{"compound": "AlB4N5", "space_group": "Imm2", "method": "DFT-r2SCAN", "lowest optical phonon at the zone centre (negative if imaginary) [cm⁻¹]": 307.1, "mean lattice thermal conductivity at 300 K [W/(m K)]": 189.2, "mean lattice thermal conductivity at 300 K with a single isotope of each element [W/(m K)]": 216.3}
{"compound": "Ag3Tl2BiO6", "space_group": "C2/m, no. 12", "system": "biaxially strained by +1.6% in the (100) plane, cell otherwise fixed", "method": "DFT-HSE06", "remark": "without LO-TO splitting", "highest zone-center phonon [cm⁻¹]": 520}